Task: estimate the LDA result for a two-dimensional structure of titanium tribromide in R-3 (1 layer thick).
Answer: vacuum work function 5.2 eV

Task: estimate the GGA-PBEsol result for the (001) surface plane of Pt3Au in C2/c (4.6 Å slab).
Answer: vacuum work function 5.8 eV

Q: What does GGA-PBE give for the (100) surface plane of MnP-type nickel monosilicide (7.6 Å slab)?
A: The vacuum work function is 4.6 eV.
Experimentally, NiSi (Pnma) has a work function of 4.84 eV.

Task: estimate the RPBE result for the (0001) surface plane of HfNi3 in P63/mmc (10.7 Å slab).
Answer: vacuum work function 4.2 eV